DFT results

| Compound | Symmetry | Theory | Calculated excess of the least direct gap over the band gap, by the optimally tuned hybrid [eV] |
|---|---|---|---|
| Cu3OPSe3 | Cm, monoclinic | an optimally tuned hybrid (PBE-based, with a spin-orbit correction) | 0.36 |